Within PBEsol, monoclinic AlGa<sub>5</sub>P<sub>6</sub> (Pm) is found to have a cell parameter a of 6.663 angstrom, a b-axis length of 3.850 angstrom, a unit-cell edge length c of 9.425 angstrom, a density of 3.856 g/cm³, a mean distance to the closest neighbouring atom of 2.355 angstrom and a β (conventional cell) of 90.02 deg. Within PBE, orthorhombic AsNbO<sub>4</sub> (Cmcm) (remark: without LO-TO splitting) is found to have a highest-frequency Γ mode without LO–TO splitting of 798 cm^-1. Li2Mn2B2O7 (P21/m) was studied in PBE+U, where its maximum local spin moment equals 3.900 μ_B. cubic AgCu<sub>3</sub>I<sub>4</sub> (P-43m) was studied in HSE06, where its computed energy band gap equals 2.51 eV. Within PET-OMAD-S (machine-learned potential), Be2RuPt (P4/mmm) (+2.4% shear deformation between [100] and [001]) is found to have a strain energy of 1.974 meV per atom and a τ<sub>shear</sub> of 2.439 GPa. Within PBE, rhombohedral Al<sub>5</sub>GaN<sub>6</sub> (R32) is found to have an effective mass of electrons of 0.29 m0. In experiments on unstrained SiC (cubic, F-43m), the smallest direct gap is 6.0 eV (300 K). Within GW (G0W0 from PBEsol), 4H-silicon carbide (-2.4% strain along the [0001] axis, no transverse cell relaxation) is found to have a computed minimum direct energy gap of 4.344 eV. Within PET-MAD-S 1.6 (machine-learned potential), a sheet of TiSe2 (+3% biaxial strain in its plane) is found to have a minimum optical phonon frequency ω<sub>min</sub> at the Γ point (imaginary modes negative) of 22.72 cm^-1. Within SevenNet-0 (machine-learned potential), rhombohedral perovskite potassium niobate (at 2 GPa) is found to have a minimum optical phonon frequency ω<sub>min</sub> at the Γ point (imaginary modes negative) of 161.8 cm^-1. A 2D form of SnPbI<sub>4</sub> was studied in SCAN, where its computed energy band gap equals 2.37 eV. orthorhombic rhodium ditelluride (Pnnm) (+1% strain along the [010] axis, no transverse cell relaxation) was studied in PBEsol, where its mean distance to the closest neighbouring atom equals 2.656 angstrom, its shortest Te–X distance (X in the first shell) equals 2.656 angstrom and its longest Te bond length in the first coordination shell equals 2.973 angstrom. Within r2SCAN, orthorhombic PdCoSbAs (Pmm2) is found to have a mean atomic volume of 17.0 Å3/atom. TaNb2CN2 (C2) was studied in rSCAN, where its average DOS within approximately ±0.2 eV of the Fermi level equals 0.428 states/eV per atom. Li2H2SeO5 (P21) (-2.4% uniaxial strain along [001]) was studied in PBEsol, where its strain energy equals 0.951 meV per atom and its uniaxial normal stress (compression negative) equals -0.879 GPa. A sheet of HAlO2 (-1.2% uniaxial strain in its plane, at right angles to a shortest lattice vector) was studied in PBEsol, where its computed minimum direct energy gap equals 4.292 eV. Within PBEsol, rhombohedral MnPd<sub>2</sub>Co<sub>2</sub> (R3m) ((0001)-plane biaxial strain: -1.2%) is found to have a cell parameter a of 2.636 angstrom, a unit-cell edge length c of 31.43 angstrom, a density of 10.15 g/cm³, a mean distance to the closest neighbouring atom of 2.510 angstrom, a shortest Co–X distance (X in the first shell) of 2.406 angstrom and a longest Co bond length in the first coordination shell of 2.636 angstrom. Within PBE, orthorhombic RuMoN<sub>2</sub> (Cmc2<sub>1</sub>) is found to have a mean atomic volume of 10.1 Å3/atom. Within PBEsol, trigonal SnHfS<sub>2</sub>Se<sub>2</sub> (P3m1) ((0001)-plane biaxial strain: -1.5%) is found to have an effective mass of electrons of 0.43 m0. tetragonal Ca<sub>6</sub>N<sub>2</sub>PSb (P4/mmm) was studied in PBEsol, where its minimum optical phonon frequency ω<sub>min</sub> at the Γ point (imaginary modes negative) equals 91.52 cm^-1. Within PBE+SOC, a 2D form of MoZrSe<sub>4</sub> is found to have an electron work function of 5.07 eV. Within revPBE, trigonal NbHf<sub>2</sub>N<sub>3</sub> (P-3m1) is found to have an average DOS within approximately ±0.2 eV of the Fermi level of 0.325 states/eV per atom. Within WC, orthorhombic WMoNi<sub>2</sub>Si<sub>8</sub> (C222) is found to have an average DOS within approximately ±0.4 eV of the Fermi level of 0.665 states/eV per atom. monoclinic Ga<sub>4</sub>PAs<sub>2</sub>Sb (Pm) (in the In<sub>4</sub>PAs<sub>2</sub>Sb lattice) was studied in PBE, where its minimum optical phonon frequency ω<sub>min</sub> at the Γ point (imaginary modes negative) equals 59.50 cm^-1. hexagonal tantalum nitride (P6<sub>3</sub>/mmc) (in the MoN lattice) was studied in r2SCAN, where its average DOS within approximately ±0.2 eV of the Fermi level equals 0.231 states/eV per atom and its Fermi velocity averaged over the Fermi surface equals 5.652 10⁵ m/s. Experimentally, FeTe2 (Pnnm) has a formation enthalpy of -17.3 kcal/mol (ε, 298 K). Within LDA, marcasite FeTe2 (Pnnm) (remark: doubtful: it includes the strain energy of another functional's geometry) is found to have a ΔH<sub>f</sub> of -0.24 eV per atom. orthorhombic WNb<sub>3</sub>Se<sub>8</sub> (Cmmm) (at 6 GPa) was studied in PBEsol, where its average DOS within approximately ±0.4 eV of the Fermi level equals 0.604 states/eV per atom. In4PAs3 (Amm2) was studied in PBEsol, where its bulk modulus B equals 58 GPa. rhombohedral HgPbSSe (R3m) was studied in HSE06@PBE, where its computed energy band gap equals 0.91 eV. Within PET-MAD-S 1.6+D3(BJ) (machine-learned potential), Ga8Te2Se3S3 (P3m1) is found to have a mean atomic volume of 24.6 Å3/atom. trigonal Ga<sub>4</sub>SeS<sub>3</sub> (P3m1) (+1.2% [1-100] uniaxial strain) was studied in HSE06@PBE, where its computed minimum direct energy gap equals 2.030 eV. Within LDA, Ba2YGaTe5 (Cmc21) (-3.6% uniaxial strain along [001], other dimensions held) is found to have a uniaxial normal stress (compression negative) of -1.925 GPa. Within PBE+D3(BJ), orthorhombic B<sub>2</sub>NAs (Cmm2) is found to have a computed minimum direct energy gap of 0.339 eV.